Calculated properties

Task: estimate the r2SCAN+rVV10 result for H2O adsorbed on bare GaAs(110) (coverage 0.74 per nm², intact).
Answer: shortest O(adsorbate)-Ga(surface) bond length 2.13 angstrom and largest change in O-H bond length on adsorption 0.018 angstrom

Q: What does rev-vdW-DF2 give for the reaction CH2NH2* → CH2* + NH2* on Cu(111) (remark: this method missed its lab check)?
A: The E_TS − E_IS, with the adsorbed reactant as initial state is 1.37 eV.

Task: estimate the DFT-r2SCAN result for the Mo_Hf defect in monoclinic HfO₂ (μ_tot(q = 0) = 2 μB, μ_tot(q = -1) = 3 μB) (remark: the host also self-traps holes; such energies were too low in their lab check).
Answer: vertical emission energy for recombination of a valence band hole with the defect in charge state -1 2.06 eV

Task: estimate the PBE0-D3(BJ) on r2SCAN+rVV10 geometries result for the reaction Si-O + HF → Si-F + H-O of one molecule with one Si-O bond in OSG (SiCOH) with a Si-CH₂-Si to Si-O-Si ratio of 1:3 (Si₃₂C₁₆O₄₈H₃₂ cell) (for one 1.62 Å Si–O bond selected for low product energy, attacked Si coordinated by 4 O, leaving O by 2 Si, Si–O–Si angle 162°) (remark: barely checked against measurements; the glass is a bond-switching model; probably about 0.2 eV too low, to judge by coupled cluster on molecules).
Answer: energy of the transition state with respect to the separated reactants (free molecule and glass) 0.80 eV and activation energy E_a from the lowest-energy pre-reaction state at the bond 1.06 eV

Task: estimate the r2SCAN + T-matrix and Boltzmann transport result for the B_As defect in zinc-blende InAs (defects of charge -2, ignoring scattering from mobile carriers) (remark: this method missed its lab check on dopants that give free carriers; the defect's scattering is probably a little low; the host's gap nearly or wholly closes in this functional).
Answer: defect concentration giving Δκ_L/κ_L,0 = −10% at 300 K 2.6e+19 cm^-3 and defect concentration giving Δκ_L/κ_L,0 = −50% at 300 K 4.5e+20 cm^-3

Task: estimate the HISS + one-dimensional multiphonon theory with HSE06 coupling result for the Oᵢ defect in beta-Si₃N₄ (μ_tot(q = -1) = 1 μB, μ_tot(q = -2) = 0 μB) (remark: one charge is never the lowest (negative U); the carrier changes its orbital on the way; one vibration describes it poorly; depends on where the coupling is taken; such values missed their lab check badly, and real capture can be far faster).
Answer: direct non-radiative multiphonon capture cross-section for electrons at 300 K, defect initially in charge state -1 3.1e-24 cm²

Task: estimate the r2SCAN+rVV10 result for bis(ethylcyclopentadienyl)ruthenium adsorbed on a full inhibitor layer of trimethoxy(propyl)silane (bound by Si(nPr)(OMe)3 → SiC5H13O2* + CH3O*; 1.7 per nm²) on bare TiN(100) (1.78 nm² cell) (remark: its electronic state is in doubt).
Answer: interatomic distance of the closest molecule–inhibitor hydrogen–hydrogen pair 2.15 angstrom, height of the precursor's Ru relative to the undisturbed layer's topmost non-H atom 3.3 angstrom and Bader charge of the adsorbate 0.01 e

Q: What does rev-vdW-DF2 give for Cl in place of one Si atom in the top plane of the Mo/Si-terminated tetragonal MoSi2(110) surface (structural relaxation displaces chlorine from the site)?
A: The height of the chlorine atom over the uppermost atoms of the pristine surface is 1.64 angstrom, the shift of Cl from its lattice site is 2.05 angstrom, the Cl–Si NN distance is 2.35 angstrom, the Cl–Mo NN distance is 2.80 angstrom, the partial charge on Cl from Bader analysis is -0.66 e and the maximum relaxation distance of any host atom is 0.24 angstrom.

Q: What does LAK on r2SCAN geometries give for a Ga atom (bonded to 4 O at 1.83 to 1.89 Å) (the lower in coupling of 2 such) in amorphous In-Ga-Zn oxide (In:Ga:Zn = 3:1:2) (defect-free, quenched sample 5) (remark: such values missed their lab check; a learned potential made the glass)?
A: The ⁷¹Ga quadrupole coupling C_Q (eQV_zz/h) is 15.2 MHz.

Q: What does ωB97M-V/C-PCM//B3LYP-D4 give for the rupture of the Si–N linkage of Si(NH₂)₃-N(SiH₃)₂, a molecular model of silicon nitride, by HF together with HCl in aqueous medium (associative route in 1 M pre-associated etchant with 3 extra explicit solvent waters) (remark: this method missed its lab check; the change with temperature is unreliable; probably overstates the barrier, as another protonated group would leave first; ωB97M-V's Si-N barriers are far below those from measured etch rates)?
A: The log10(k_Eyring/s⁻¹) per bond at 80 °C with 1 mol/L pre-associated etchant is -0.8.

Q: What does DFT-r2SCAN give for interstitial O in amorphous In-Ga-Zn oxide (In:Ga:Zn = 1:3:6) (at a site where it rests at charge 0 as a peroxide ion, with O bonded to Ga at 2.25 Å, In at 2.27 Å, and O bonded to Ga at 1.92 Å, Zn at 2.03 Å, Zn at 2.27 Å) (remark: a learned potential made the glass; not checked against measurements, and a related check on crystals missed; the RPA puts such levels lower in energy; one site in one model)?
A: The (2-/0) level's depth below the conduction band minimum is 0.69 eV.

Task: estimate the LAK on r2SCAN geometries result for an O atom (bonded to 2 Ga and 1 Zn; 3.99 Å from the defect) at an O vacancy (charge +2; the missing O was bonded to 2 In and 1 Zn; nearest metals Zn at 2.4 Å, Zn at 2.8 Å, In at 2.9 Å, Ga at 3.9 Å and Zn at 4.0 Å) in amorphous InGaZnO₄ with a low mass density of 4.75 g cm⁻³ (remark: such values missed their lab check; a learned potential made the glass; includes a lasting rearrangement of the glass; the sign means little, as η is near 1).
Answer: nuclear quadrupole coupling constant C_Q of ¹⁷O 3.50 MHz

Q: What does rev-vdW-DF2 give for the elementary step *SiI₂OC(CH₃)(CHC(CH₃)(O)) → *acac + *SiI₂ over IrSi(011) (Si-terminated, cell with b < a < c) (acac: acetylacetonate) (remark: not checked against measurements)?
A: The reaction energy relative to isolated adsorbed species, without coadsorbate interactions is 0.03 eV.

Q: What does transition-state theory on optB88-vdW//r2SCAN+rVV10 give for the reaction WCl5 → WCl4* + Cl* on a-SiO₂ (4.1 OH/nm²) (10 Pa gas pressure, 1.45 nm² cell) (remark: r2SCAN+rVV10 missed its lab check on sticking probabilities; one patch of a glass that a learned potential made; the slab has a lower form; with estimated vibrations)?
A: The log10 of the surface reaction rate constant relative to the adsorbed state, k in s⁻¹, T = 250 °C is -14.1.

Task: estimate the a collision-limit estimate on PBE0-D3(BJ) result for the gas-phase reaction AuMe3(PMe3) → AuMe2(PMe3) + Me (remark: not checked against measurements).
Answer: log10 of the upper-bound first-order rate constant (s⁻¹) in the high-pressure limit at 200 °C -6.7, log10 of the upper-bound first-order rate constant (s⁻¹) in the high-pressure limit at 300 °C -2.2 and log10 of the upper-bound first-order rate constant (s⁻¹) in the high-pressure limit at 400 °C 1.0

Task: estimate the r2SCAN+rVV10 result for Si₂Cl₆ adsorbed on bare rutile-phase TiO₂(110) (molecular adsorbate, areal density 0.87 nm⁻²) (remark: not checked against measurements; depends on the slab's thickness; at best metastable, as a reacted form is lower in r2SCAN+rVV10).
Answer: adsorption energy, defined as E(adsorbate/surface) − E(surface) − E(free adsorbate) -0.80 eV

Task: estimate the r2SCAN on r2SCAN+rVV10 geometries result for one triplet O2 molecule in glassy Si₂N₂O (remark: not checked against measurements; a learned potential made the glass; the search can miss sites where the gas takes an electron or reacts; for the intact gas, which may also react with the glass; in some cells the gas is partly an ion, which semilocal DFT favours, or the gas reacts beyond the saddle, or another electronic state may be lower, or some of the gas's spin passes to the glass).
Answer: overall permeation barrier along the optimal minimum-energy path (MEP) through the glass, referenced to the isolated gas species (5-cell median) 3.72 eV and median E_a for diffusion (highest transition state on the easiest route through the glass vs. the most stable site, n = 5 cells) 3.09 eV

Q: What does scalar-relativistic MP2 give for a pair of neutral Ca and Ga atoms in vacuum (ΔE = E_pair − ΣE_atom, lowest electronic state identified) (remark: not checked against measurements)?
A: The energy relative to the separated atoms at R = 0.2 Å is 11422.1 eV, the energy relative to the separated atoms at R = 0.25 Å is 6965.0 eV, the energy relative to the separated atoms at R = 0.3 Å is 4494.9 eV, the energy relative to the separated atoms at R = 0.35 Å is 3063.5 eV, the energy relative to the separated atoms at R = 0.4 Å is 2188.8 eV and the energy relative to the separated atoms at R = 0.45 Å is 1603.2 eV.

Task: estimate the rev-vdW-DF2 result for the reaction SiH3SiHSiH3* → SiH3SiH* + SiH3* on Si-terminated tetragonal WSi2(112) (remark: this method missed its lab check; no saddle, as the path falls straight to the products).
Answer: top of the proposed energy profile, referenced to the adsorbed reactant 0.38 eV

Task: estimate the r2SCAN+rVV10//rev-vdW-DF2 result for Ru(CH₂) on Ru(0001) (remark: the same calculation in rev-vdW-DF2 missed its lab check).
Answer: E_form (ref. Ru(s), CH₄(g), H₂(g)) 1.95 eV

Q: What does a collision-limit estimate on ωB97M(2)//PBE0-D3(BJ) give for the gas-phase reaction SiMe2(NH2)2 → SiMe(NH2)2 + Me (remark: not checked against measurements)?
A: The log10 of the upper-bound first-order rate constant (s⁻¹) in the high-pressure limit at 200 °C is -24.5, the log10 of the upper-bound first-order rate constant (s⁻¹) in the high-pressure limit at 300 °C is -16.9 and the log10 of the upper-bound first-order rate constant (s⁻¹) in the high-pressure limit at 400 °C is -11.6.

Q: What does DFT-r2SCAN give for Al at the bcc Mo Σ3(110) twist grain boundary (ground-state solute position, one solute per 0.84 nm² of boundary)?
A: The r_min(Al–Mo) measured from the solute is 2.70 angstrom, the atoms-in-molecules (AIM) charge of the Al solute atom is 1.02 e and the Voronoi volume of the Al solute is 15.9 Å3.

Task: estimate the r2SCAN+rVV10 result for polar orthorhombic (Pca21) ZrO2 with Al on 6.25% of the cation sites and compensating vacancies on 1.56% of the O sites (clamped to the polar phase's (001) plane at 0% biaxial strain, in its own lowest orientation, one quasi-random Zr30Al2O63 cell) (remark: not checked against measurements).
Answer: relative energy (polar Pca2_1 film = 0) 0.0 meV per formula unit

Q: What does RPBE//rev-vdW-DF2 give for the reaction BH2Cl* → BH2* + Cl* on Rh(211) (remark: not checked against measurements)?
A: The reaction energy relative to isolated adsorbed species, without coadsorbate interactions is -0.79 eV.

Task: estimate the RPA@PBEsol//r2SCAN+rVV10 result for HfCl₄ on fluorinated β-Ga₂O₃(010) (2.9 terminal F and 8.7 bridging F per nm²) (molecular adsorbate, areal density 0.73 nm⁻²) (remark: not checked against measurements; the surface is metastable, as it has a lower form; at best metastable, as a reacted form is lower in r2SCAN+rVV10; a bond of the surface opens).
Answer: adsorption energy, defined as E(adsorbate/surface) − E(surface) − E(free adsorbate) -1.87 eV

Task: estimate the transition-state theory on rev-vdW-DF2//r2SCAN+rVV10 result for the reaction Si-H* + MgCp2 → Si-Mg(C5H5)* + CpH (ligand exchange on a hydrogen-ended surface) on Si(100)-(2×1), with one H on each dimer atom (1.18 nm² cell) (remark: not checked against measurements).
Answer: log10(k/s⁻¹) from the adsorbed state at 100 °C -3.2, log10(k/s⁻¹) from the adsorbed state at 200 °C 0.2, log10(k/s⁻¹) from the adsorbed state at 300 °C 2.5 and log10(k/s⁻¹) from the adsorbed state at 400 °C 4.0

Task: estimate the r2SCAN on r2SCAN+rVV10 geometries result for intact adsorbed tBuOH on a-Al₂O₃ (7.2 OH/nm²) (adsorption density 0.90 nm⁻²) (remark: one small patch, and a learned potential made the glass; the surface is metastable, as it has a lower form).
Answer: ΔE_vac relative to the adsorbate-free surface -0.87 eV

Task: estimate the rev-vdW-DF2 result for the reaction of Al(N(CH₃)₂)3* with CuCl* to form Al(N(CH₃)₂)3Cl* and Cu* on aluminum-terminated θ-CuAl₂(001) (remark: this method missed its lab check; the surface itself rearranges).
Answer: transition-state energy relative to the separately adsorbed reactants 0.80 eV

Task: estimate the ωB97M-V//ωB97X-D3(BJ) result for the fragmentation of gaseous AlH(NH₃)⁺ to Al(NH₃)⁺ and a neutral H atom (remark: not checked against measurements).
Answer: E_diss at 0 K 1.26 eV

Task: estimate the DFT-PBEsol result for KTaO₃ perovskite (monodomain P4mm phase under -3% (001) epitaxial strain, pseudocubic axes chosen so that a ≤ b, 0 K, lattice vectors fixed) (remark: the same calculation in r2SCAN+rVV10 missed its lab check; functionals give different space groups; the soft mode is very sensitive to the pseudopotentials).
Answer: effective dielectric constant perpendicular to the film plane over a ±1 MV/cm field range 15.7, out-of-plane induced polarization at 1 MV/cm (stiffer sense) 1.28 μC/cm2 and dielectric energy storage density under 1 MV/cm perpendicular to the film for the stiffer field sign 0.63 J/cm³

Q: What does RPBE//r2SCAN+rVV10 give for the reaction GeH4(g) → GeH3* + H* (dissociative adsorption) at the two atoms of one dimer (bare Si and bare Si) on clean 2×1-reconstructed Si(001) surface with one Ge atom at the nearest like surface site to which the reaction site is not bonded (lateral cell area of 2.36 nm²) (remark: not checked against measurements)?
A: The adsorption energy before reaction (negative if bound) is 0.07 eV and the energy change on going from the separated reactants to the product is -1.77 eV.

Q: What does transition-state theory on RPBE-D3(0) on r2SCAN+rVV10 geometries give for one H₂ molecule on free-standing graphene with a single-ring six-atom vacancy cluster edged by 6 C-H groups (one H per rim carbon) (remark: not checked against measurements; rough, by a factor of ten or more; no tunnelling)?
A: The log10 of the crossing frequency in s⁻¹ through a single pore from the gas at 1 bar, 25 °C is -4.0 and the log10 of the crossing frequency in s⁻¹ through a single pore from the gas at 1 bar, 400 °C is 2.1.